Simulation summary

USn (R-3m), +2.4% uniaxial strain along [0001] | r²SCAN | volume per atom 24 Å³/atom
tetragonal Ti4CoCu8Al3 (P4/mmm, No. 123), under an applied pressure of 12 GPa | GGA-PBEsol | theoretical band gap 0.0 eV
monoclinic ordered Cs2SeTe0.5S1.5 (Cc, No. 9), P1-ordered, unlike-pair fraction 62% | HSE (remark: doubtful: a label or description may not fit the structure that was computed) | energy relative to the P1 ordering with 75% unlike pairs -2.875 meV atom⁻¹
orthorhombic ordered InP0.5As0.25Sb0.25 (Pmm2, No. 25) | LDA | volume per atom 28 Å³/atom
1T-SiTe2 (P-3m1, No. 164) | r²SCAN+D4 | optical reflectivity at a wavelength of 589 nm 39.07 % | index of refraction at 589 nm 3.469 | k at 589 nm 1.674 | index of refraction at 193 nm 1.364 | k at 193 nm 2.228
trigonal PbZnS2 (P3m1, No. 156), under an applied pressure of 2 GPa | r²SCAN | electron band mass 0.43 m_0
monoclinic Co4Pd5Ni (P2/m, No. 10) | BEEF-vdW (remark: doubtful: it includes the strain energy of another functional's geometry) | heat of formation 0.1 eV per atom
orthorhombic ordered InAs0.375Sb0.625 (C222, No. 21), under uniaxial strain of -0.8% in the [100] direction | r²SCAN | longest center-to-vertex distance in the As coordination polyhedron 3.190 Å | mean transverse normal strain 0.190 %
monoclinic IrNi3Ge2Si2 (Pm, No. 6), under uniaxial strain of -2.4% in the [001] direction | PET-OMat-S (machine-learned potential) | strain energy 2.837 meV atom⁻¹ | uniaxial tensile stress (negative in compression) -2.685 GPa
tetragonal Ac2HfN2Te2 (I4/mmm, No. 139) | mBEEF | onset energy of strong light absorption (abs. coeff. 10/μm) 2.414 eV | optical reflectivity at a wavelength of 589 nm 28.60 % | index of refraction at 589 nm 3.279 | k at 589 nm 0.245 | index of refraction at 193 nm 2.110 | k at 193 nm 2.025
orthorhombic Ta2MoO8 (Cmm2, No. 35), (100) in-plane biaxial strain of +1.6% | SevenNet-l3i5 (machine-learned potential) | strain energy 6.877 meV atom⁻¹ | mean in-plane stress (negative in compression) 4.528 GPa
MnPt2 (Pnma) | MACE-MPA-0 (machine-learned potential) | volume per atom 15 Å³/atom
Cs2Li2ZrSe4 (C222) | LDA | volume per atom 29 Å³/atom
tetragonal La2TbAg (I4/mmm, No. 139) | GGA-PBEsol | net spin moment 1.5 Bohr magnetons per atom
trigonal HfNbPtS6 (P3m1, No. 156), under uniaxial strain of -1% in the [11-20] direction | r²SCAN+D3(BJ) | optical reflectivity at a wavelength of 589 nm 37.02 % | index of refraction at 589 nm 3.782 | k at 589 nm 1.073 | index of refraction at 193 nm 2.227 | k at 193 nm 1.777
tetragonal TaMn2Ga (P4/mmm, No. 123), (001) in-plane biaxial strain of +1.2% | PBEsol+SOC | net spin moment 0.5 Bohr magnetons per atom